1. germanium(II) telluride, film with its surfaces parallel to the (100) planes, ≈12-Å-thick layer: DFT (LDA) electron affinity 3.93 eV
2. HfZr7O16 (P1): DFT-PBEsol volume 11.6 Å³ per atom
3. (110) orthorhombic LaSO surface (Cmce), 10.7 Å thick film: HSE06@PBE electron affinity 1.24 eV
4. monoclinic PbSi3CGe3 (Cm): DFT-PBEsol (remark: doubtful) density of states within about 0.2 eV of the Fermi level 0.056 states/eV per atom
5. monoclinic CoNiSi4 (C2/m): WC (remark: doubtful: it includes the strain energy of another functional's geometry) formation energy -0.51 eV per atom
6. SrCaNb2O6 (P4mm): DFT-PBE density of states within about 0.4 eV of the Fermi level 0.254 states/eV per atom
7. InSbSe3, neutral Sb-on-In antisite in a sheet, 20-atom cell, from the pure elements: DFT-PBEsol formation energy 0.41 eV
8. trigonal ordered GaSe0.5S0.5 (P3m1), ultrathin sheet, 1 layer thick: PBE+D3(BJ) (remark: doubtful) electron affinity 3.97 eV
9. 4H-stannic sulfide, ultrathin sheet, number of layers: 2: PBEsol+D3 cleavage energy 0.43 J/m²
10. (10-10) trigonal Ti2InN3 surface (P-3m1), 10.6 Å thick film: DFT-PBEsol surface energy 1.57 J/m²
11. (001) cubic holmium(III) nitride surface (Fm-3m), 4.8 Å thick film: DFT (LDA) magnetic moment 1.99 μB per atom
12. (110) antifluorite dilithium sulfide surface, 6.1 Å thick film: DFT-r2SCAN surface energy 0.60 J/m²